According to r2SCAN+rVV10, K4Tl8La4SeS11 (space group Pm) has a maximum acousto-optical figure of merit n⁶p²/(ρv³) for longitudinal sound waves of 696.60 10⁻¹⁵ s³/kg, a max. Brillouin FOM (n⁷p²/ρv) of 3134.1 10⁻⁹ m² s/kg and a pressure derivative of the average refractive index (dn/dP) of 87.01 10⁻³ per GPa.
According to r2SCAN+rVV10, Lu4O12Zr3 (space group P-1, triclinic) has a maximum acousto-optical figure of merit n⁶p²/(ρv³) for longitudinal sound waves of 0.71 10⁻¹⁵ s³/kg, a max. Brillouin FOM (n⁷p²/ρv) of 88.6 10⁻⁹ m² s/kg, a pressure derivative of the average refractive index (dn/dP) of 1.32 10⁻³ per GPa and a highest photoelastic stress coefficient of 6.40 per TPa.
According to r2SCAN+rVV10, ordered Cs2Te1.5S1.5 (space group P2_1, monoclinic) has a maximum acousto-optical figure of merit n⁶p²/(ρv³) for longitudinal sound waves of 596.09 10⁻¹⁵ s³/kg, a max. Brillouin FOM (n⁷p²/ρv) of 8912 10⁻⁹ m² s/kg, a pressure derivative of the average refractive index (dn/dP) of 126.61 10⁻³ per GPa and a highest photoelastic stress coefficient of 127.82 per TPa.
According to r2SCAN+rVV10, ordered AlSb0.75As0.25 (space group P-43m, cubic) has a maximum acousto-optical figure of merit n⁶p²/(ρv³) for longitudinal sound waves of 25.60 10⁻¹⁵ s³/kg, a max. Brillouin FOM (n⁷p²/ρv) of 134.9 10⁻⁹ m² s/kg, a pressure derivative of the average refractive index (dn/dP) of -14.15 10⁻³ per GPa and a highest photoelastic stress coefficient of 25.48 per TPa.
According to r2SCAN+rVV10, MgP4 (space group P2_1/c, monoclinic) has a maximum acousto-optical figure of merit n⁶p²/(ρv³) for longitudinal sound waves of 22.95 10⁻¹⁵ s³/kg, a max. Brillouin FOM (n⁷p²/ρv) of 2425 10⁻⁹ m² s/kg, a pressure derivative of the average refractive index (dn/dP) of 18.97 10⁻³ per GPa and a highest photoelastic stress coefficient of 19.34 per TPa.
According to r2SCAN+rVV10, ZrTiO4 (space group C2/c) has a maximum acousto-optical figure of merit n⁶p²/(ρv³) for longitudinal sound waves of 1.40 10⁻¹⁵ s³/kg, a max. Brillouin FOM (n⁷p²/ρv) of 171 10⁻⁹ m² s/kg, a pressure derivative of the average refractive index (dn/dP) of 0.26 10⁻³ per GPa and a highest photoelastic stress coefficient of 7.70 per TPa.
At the r2SCAN+rVV10 level, ordered Hf0.5Zr0.5Cl4 (space group P2, monoclinic) shows a maximum acousto-optical figure of merit n⁶p²/(ρv³) for longitudinal sound waves of 109.77 10⁻¹⁵ s³/kg, a max. Brillouin FOM (n⁷p²/ρv) of 955 10⁻⁹ m² s/kg, a pressure derivative of the average refractive index (dn/dP) of 71.66 10⁻³ per GPa and a highest photoelastic stress coefficient of 32.71 per TPa.
At the r2SCAN+rVV10 level, AgBr6CuHgZn (space group C2, monoclinic) shows a maximum acousto-optical figure of merit n⁶p²/(ρv³) for longitudinal sound waves of 141.47 10⁻¹⁵ s³/kg, a max. Brillouin FOM (n⁷p²/ρv) of 1526.5 10⁻⁹ m² s/kg, a pressure derivative of the average refractive index (dn/dP) of 34.52 10⁻³ per GPa and a highest photoelastic stress coefficient of 110 per TPa.
At the r2SCAN+rVV10 level, RbCuTeS3 (space group Pbca) shows a maximum acousto-optical figure of merit n⁶p²/(ρv³) for longitudinal sound waves of 249.16 10⁻¹⁵ s³/kg, a max. Brillouin FOM (n⁷p²/ρv) of 5467.9 10⁻⁹ m² s/kg, a pressure derivative of the average refractive index (dn/dP) of 69.94 10⁻³ per GPa and a highest photoelastic stress coefficient of 33.1 per TPa.
At the r2SCAN level, CsInO2 (space group Pnma, orthorhombic) shows a maximum acousto-optical figure of merit n⁶p²/(ρv³) for longitudinal sound waves of 5.21 10⁻¹⁵ s³/kg and a max. Brillouin FOM (n⁷p²/ρv) of 106.6 10⁻⁹ m² s/kg.
At the r2SCAN+rVV10 level, Na2S5 (space group Pnma) shows a maximum acousto-optical figure of merit n⁶p²/(ρv³) for longitudinal sound waves of 80.99 10⁻¹⁵ s³/kg, a max. Brillouin FOM (n⁷p²/ρv) of 1777.4 10⁻⁹ m² s/kg, a pressure derivative of the average refractive index (dn/dP) of 48.22 10⁻³ per GPa and a highest photoelastic stress coefficient of 46.2 per TPa.
At the r2SCAN+rVV10 level, S8SrTiTl5V (space group P2_1, monoclinic) shows a maximum acousto-optical figure of merit n⁶p²/(ρv³) for longitudinal sound waves of 476.91 10⁻¹⁵ s³/kg, a max. Brillouin FOM (n⁷p²/ρv) of 5440 10⁻⁹ m² s/kg, a pressure derivative of the average refractive index (dn/dP) of 103.02 10⁻³ per GPa and a highest photoelastic stress coefficient of 53.11 per TPa.
At the r2SCAN level, Al8BeO16Zn3 (space group P-4m2, tetragonal) shows a maximum acousto-optical figure of merit n⁶p²/(ρv³) for longitudinal sound waves of 0.37 10⁻¹⁵ s³/kg, a max. Brillouin FOM (n⁷p²/ρv) of 2.0 10⁻⁹ m² s/kg, a pressure derivative of the average refractive index (dn/dP) of -1.06 10⁻³ per GPa and a highest photoelastic stress coefficient of 2.40 per TPa.
At the r2SCAN+rVV10 level, ordered K0.5Na0.5Cu3S2 (space group C2/m, monoclinic) shows a maximum acousto-optical figure of merit n⁶p²/(ρv³) for longitudinal sound waves of 71.67 10⁻¹⁵ s³/kg, a max. Brillouin FOM (n⁷p²/ρv) of 2207 10⁻⁹ m² s/kg, a pressure derivative of the average refractive index (dn/dP) of 18.38 10⁻³ per GPa and a highest photoelastic stress coefficient of 40.35 per TPa.
At the r2SCAN+rVV10 level, KGeNbO5 (space group Pna21) shows a maximum acousto-optical figure of merit n⁶p²/(ρv³) for longitudinal sound waves of 2.61 10⁻¹⁵ s³/kg, a max. Brillouin FOM (n⁷p²/ρv) of 187 10⁻⁹ m² s/kg, a pressure derivative of the average refractive index (dn/dP) of 6.54 10⁻³ per GPa and a highest photoelastic stress coefficient of 8.54 per TPa.
At the r2SCAN+rVV10 level, ordered Cs0.5K0.5I (space group Fd-3m, cubic) shows a maximum acousto-optical figure of merit n⁶p²/(ρv³) for longitudinal sound waves of 34.41 10⁻¹⁵ s³/kg, a max. Brillouin FOM (n⁷p²/ρv) of 274.9 10⁻⁹ m² s/kg and a pressure derivative of the average refractive index (dn/dP) of 38.64 10⁻³ per GPa.